DFT results

compound; symmetry; functional; remark; mixing enthalpy with respect to Fm3̄m ZrC and Fm3̄m NbC [meV/atom]
C4 Nb1 Zr3; Pm3̄m, #221; GGA-PBE; doubtful: it includes the strain energy of another functional's geometry; -1.108